r2SCAN-D4/SMD//B3LYP-D4 with no outer waters and a literature proton hydration energy predicts that the aqueous-phase conversion of [Pb(C2H7O7P2)(H2O)4]⁺ to [Pb(C2H6O7P2)(H2O)3] with release of H2O and H⁺ (ligand, in any protonation state: 1-hydroxyethane-1,1-diphosphonate) (remark: the same calculation in ωB97M-V/SMD missed its lab check; the method's mean absolute error on like measurements is 4.0 log units) has an acid ionization constant (pK_a) at 25 °C of -2.8.
r2SCAN-D4/SMD//B3LYP-D4 with 12 explicit outer waters predicts that the ionization equilibrium [Pb(C6H5O2)(H2O)2]⁺ ⇌ H⁺ + [Pb(C6H4O2)(H2O)2] in aqueous media (ligand, in any protonation state: catecholate) (remark: the same calculation in ωB97M-V/SMD missed its lab check; the method's mean absolute error on like measurements is 2.6 log units) has an acid ionization constant (pK_a) at 25 °C of 2.0.